Simulation summary

Formula  System  Method  Remark  Result
the reaction Al(N(CH3)2)2F* → Al(N(CH3)2)2* + F* on Al-terminated γ-TiAl(110)  -  r2SCAN+rVV10//rev-vdW-DF2  the same calculation in rev-vdW-DF2 missed its lab check; the slab's lower magnetic state isn't used  forward activation barrier from the adsorbed reactant 0.79 eV; apparent activation energy relative to the gas-phase reactant -2.41 eV
fragmentation of adsorbed RuCl(CO)$_3$ into RuCl(CO)$_2$ and CO adspecies on Al-terminated RuAl(100)  -  r2SCAN+rVV10//rev-vdW-DF2  the same calculation in rev-vdW-DF2 missed its lab check; the saddle has no imaginary mode on a rigid slab  forward activation barrier from the adsorbed reactant 0.59 eV
CH$_3$OH* → CH$_3$O* + H* on Rh(111)  -  RPBE//rev-vdW-DF2  -  forward activation barrier from the adsorbed reactant 0.93 eV; apparent activation energy relative to the gas-phase reactant 0.91 eV
surface reaction cyclo[CCH$_2$CH$_2$CHCHCH$_2$CH$_2$CH](ads) → cyclo[CCH$_2$CH$_2$CCHCH$_2$CH$_2$CH](ads) + H(ads) on Ir(211)  -  rev-vdW-DF2  this method missed its lab check  forward activation barrier from the adsorbed reactant 0.25 eV
the reaction CH2CH* → CH2C* + H* on Mo(110)  -  r2SCAN+rVV10//rev-vdW-DF2  the same calculation in rev-vdW-DF2 missed its lab check  forward activation barrier from the adsorbed reactant 0.73 eV
reaction Ru(CH2CHCH2)(cod)* → Ru(CH2CHCH2)* + cod* on Ru(0001)  cod: 1,5-cyclooctadiene  optB88-vdW//rev-vdW-DF2  the same calculation in rev-vdW-DF2 missed its lab check; only an estimate, as no saddle converged  forward activation barrier from the adsorbed reactant 1.25 eV
dissociation of CHCHCH* into CHCCH* and H* on Si-terminated hexagonal MoSi$_2$(10$\bar{1}$1)  -  rev-vdW-DF2  this method missed its lab check  forward activation barrier from the adsorbed reactant 1.26 eV
RuH(PF$_3$)$_4$* dissociation to Ru(PF$_3$)$_4$* + H* over the Ru/Si-terminated CsCl-type RuSi(110) slab  -  r2SCAN+rVV10//rev-vdW-DF2  the same calculation in rev-vdW-DF2 missed its lab check; only an estimate, as no saddle converged  forward activation barrier from the adsorbed reactant 0.39 eV
the reaction AlH(CH2CHCH2)* → Al(CH2CHCH2)* + H* on Al/Ni-terminated NiAl(110)  -  rev-vdW-DF2  this method missed its lab check  forward activation barrier from the adsorbed reactant 0.10 eV
reaction Cu(dmap)2* → Cu(CH3N(CH3)CH2C(CH3)O)(dmap)* + H* on Al-terminated θ-CuAl2(001) precovered with 15.9 Al per nm²  1.83 nm² cell, dmap: 1-dimethylamino-2-propoxide  r2SCAN+rVV10//rev-vdW-DF2  the same calculation in rev-vdW-DF2 missed its lab check on clean surfaces' barriers; an adsorbed state may be short-lived  forward activation barrier from the adsorbed reactant 1.64 eV
the reaction Ti(CH3NCH2)(N(CH3)2)3* → Ti(N(CH3)2)3* + CH3NCH2* on Si-terminated C54-TiSi2(111)  -  rev-vdW-DF2  this method missed its lab check; the surface itself rearranges  forward activation barrier from the adsorbed reactant 1.03 eV
Mo(NH$_2$)Br_ads → MoBr_ads + NH$_2$_ads on Mo$_2$N(001) (β phase, Mo/N surface termination)  -  rev-vdW-DF2  this method missed its lab check; the program warned about an electronic state  forward activation barrier from the adsorbed reactant 1.16 eV
the reaction SiF2I* → SiF2* + I* on Si-terminated IrSi(011) (axes b < a < c)  -  r2SCAN+rVV10//rev-vdW-DF2  the same calculation in rev-vdW-DF2 missed its lab check  forward activation barrier from the adsorbed reactant 0.03 eV
CH$_3$CNCH$_2$* → CH$_2$CNCH$_2$* + H* on Ni/Si-terminated NiSi(111)  -  r2SCAN+rVV10//rev-vdW-DF2  the same calculation in rev-vdW-DF2 missed its lab check  forward activation barrier from the adsorbed reactant 0.95 eV
ring opening of adsorbed cyclo[CCCCHCH] to adsorbed CCHCHCC on the mixed Al/Ir-terminated IrAl(110) surface  -  r2SCAN+rVV10//rev-vdW-DF2  the same calculation in rev-vdW-DF2 missed its lab check  forward activation barrier from the adsorbed reactant 0.84 eV
the reaction SiF2I2* → SiF2I* + I* on Si-terminated MnP-type RhSi(011) (axes b < a < c)  -  r2SCAN+rVV10//rev-vdW-DF2  the same calculation in rev-vdW-DF2 missed its lab check  forward activation barrier from the adsorbed reactant 0.29 eV; apparent activation energy relative to the gas-phase reactant -0.44 eV
AlBr$_2$Cl* → AlBr$_2$* + Cl* on Al/Sc-terminated Al$_3$Sc(111)  -  RPBE//rev-vdW-DF2  -  forward activation barrier from the adsorbed reactant 0.23 eV; apparent activation energy relative to the gas-phase reactant -0.80 eV
reaction AlH(acac)* → Al(acac)* + H* on Al/Co-terminated CoAl(110)  acac: acetylacetonate  optB88-vdW//rev-vdW-DF2  the same calculation in rev-vdW-DF2 missed its lab check  forward activation barrier from the adsorbed reactant 0.03 eV
CH$_3$N(CH$_2$)CHC(CH$_2$)O dissociation into CH$_3$NCHC(CH$_2$)O and CH$_2$ on the Ni-terminated (100) surface of δ-Ni$_2$Si (lattice axes b < a < c)  -  rev-vdW-DF2  this method missed its lab check  forward activation barrier from the adsorbed reactant 1.10 eV
CH$_3$NC(CH$_3$)NCH* → CH$_3$NC(CH$_3$)NC* + H* on Cu(111)  -  rev-vdW-DF2  this method missed its lab check  forward activation barrier from the adsorbed reactant 0.95 eV
CpH(ads) → Cp(ads) + H(ads) on Al-terminated Al$_3$Ta(110)  -  rev-vdW-DF2  this method missed its lab check  forward activation barrier from the adsorbed reactant 0.57 eV; apparent activation energy relative to the gas-phase reactant -0.34 eV
the reaction CH3C(CH2)NCCH3* → CH3C(CH)NCCH3* + H* on Si-terminated CoSi2(111)  -  RPBE//rev-vdW-DF2  -  forward activation barrier from the adsorbed reactant 0.77 eV